Crystal & System & Theory & Remark & Average defect-induced change in the initial-state O 1s binding energy of the same atoms [eV] \\
\hline
amorphous In-Zn oxide (In:Zn = 1:2) & 12 non-hydroxyl O atoms (those within 4 Å of the defect) at interstitial H (charge +1; as a hydroxyl; nearest metals Zn at 2.3 Å, Zn at 2.5 Å, Zn at 2.5 Å, In at 2.6 Å and Zn at 2.7 Å) & r2SCAN & not checked against measurements; a learned potential made the glass; without the cell's charged background, about 0.2 eV higher per unit of positive charge & 0.10 \\